First-principles data

At the PBEsol ΔSCF on r²SCAN geometries level, the Zr_Al-Ge_Al complex in alpha-aluminium oxide (space group R-3c, No. 167) (charge -2, atom: Zr with 6 O at 2.00 to 2.24 Å, part of the defect) (remark: such values missed their lab check, which had only other elements; less sure, as charge may have moved towards the hole) shows a core-level Zr 3d binding-energy shift (relative to Zr on Al's site at charge +1) of -3.07 eV.
At the PBEsol ΔSCF on r²SCAN geometries level, Ta on Zr's site next to a vacancy of O in monoclinic ZrO2 (space group P21/c) (charge -3, on the O site with 3 Zr at 2.05 to 2.16 Å, atom: Zr with 6 O at 2.14 to 2.53 Å and 1 Ta at 2.77 Å, 1.9 Å from the defect) (remark: such values missed their lab check, which had only other elements; less sure, as charge may have moved towards the hole) shows a core-level Zr 3d binding-energy shift (relative to the perfect crystal) of -2.83 eV.
At the HSE06 ΔSCF level, a Zr atom (bonded to 6 O at 2.05 to 2.22 Å and 1 Cl at 2.40 Å; bonded to the added Cl; 1.7 Å into the orthorhombic Hf0.5Zr0.5O2 from the interface) at an O vacancy with added Cl (charge +1; 0.6 Å into the orthorhombic Hf0.5Zr0.5O2 from the interface) in a stack of orthorhombic Hf0.5Zr0.5O2(100) on amorphous SiO2 (remark: atoms' shifts narrowly missed their lab check; one small model of the interface; the alloy is an ordered stand-in) shows a core-level Zr 3d binding-energy shift (relative to the same atom without the defect) of 0.45 eV.
According to r²SCAN ΔSCF on HSE06 geometries, a Zr atom (bonded to 6 O at 2.02 to 2.24 Å; 2.1 Å from the defect's centre; 0.8 Å into the amorphous ZrO2 from the interface) at an O vacancy (charge +2; 1.9 Å into the amorphous ZrO2 from the interface) in a stack of a-ZrO2 on a-Al2O3 (remark: atoms' shifts narrowly missed their lab check; one small model of the interface; includes a wider rearrangement of the stack; atoms move off their sites; the defect has rebonded away from its first site) has a core-level Zr 3d binding-energy shift (relative to the mean line inside the amorphous ZrO2 without the defect) of 0.67 eV.
According to PBEsol ΔSCF on r²SCAN geometries, a Zr atom (bonded to 5 O at 2.03 to 2.33 Å and 1 H at 2.11 Å; bonded to the added H; 3.0 Å into the orthorhombic Hf0.5Zr0.5O2 from the electrode's outer plane that the polarization points away from) at interstitial H (1.5 Å into the orthorhombic Hf0.5Zr0.5O2 from the electrode's outer plane that the polarization points away from) in a stack of Hf0.5Zr0.5O2 (orthorhombic) between two W(001) contacts (remark: atoms' shifts narrowly missed their lab check; one small model of the interface; without the defect, a final state screened by an electron from the metal, up to 1 eV under the poorly screened one; a final state screened by an electron from the metal, up to 1 eV under the poorly screened one) has a core-level Zr 3d binding-energy shift (relative to the same atom without the defect) of 0.12 eV, an initial-state part of the Zr 3d shift (relative to the same atom without the defect) of 0.16 eV and a final-state (screening) part of the Zr 3d shift (relative to the same atom without the defect) of -0.04 eV.
At the PBEsol ΔSCF on r²SCAN geometries level, a Zr atom (bonded to 7 O at 2.00 to 2.53 Å and 1 N at 2.39 Å; bonded to the added N; 2.8 Å into the orthorhombic Hf0.5Zr0.5O2 from the electrode's outer plane that the polarization points away from) at interstitial N (1.4 Å outside the electrode's outer plane that the polarization points away from) in a stack of o-Hf0.5Zr0.5O2 layer with TiN(111) contacts on both sides and a surplus of 5.6 O atoms per nm² (remark: atoms' shifts narrowly missed their lab check; one small model of the interface; the oxide has a head-to-head domain wall; includes a wider rearrangement of the stack; atoms move off their sites; without the defect, a final state screened by an electron from the metal, up to 1 eV under the poorly screened one; a final state screened by an electron from the metal, up to 1 eV under the poorly screened one) shows a core-level Zr 3d binding-energy shift (relative to the same atom without the defect) of -0.32 eV, an initial-state part of the Zr 3d shift (relative to the same atom without the defect) of -0.58 eV and a final-state (screening) part of the Zr 3d shift (relative to the same atom without the defect) of 0.26 eV.